Computed values

Within r²SCAN, near-interfacial V_O defect with one H atom added, a-HfO2 on a-InGaZn4O7 (d_int = 0.1 Å (in a-InGaZn4O7, from interface #2)) (remark: one site in one model; shallow levels aren't counted; the passivant doesn't stay bonded at the defect; includes a wider rearrangement of the stack; its depth differs with its charge) is found to have a stable charge across the gap of amorphous InGaZn4O7 of 3 e.
Sn_Zn point defect close to the interface of amorphous Al2O3 on amorphous InGaZn4O7 (d_int = 0.3 Å (in a-InGaZn4O7, from interface #1)) was studied in HSE (remark: one site in one model; shallow levels aren't counted), where its stable charge across the gap of amorphous InGaZn4O7 equals 2 e.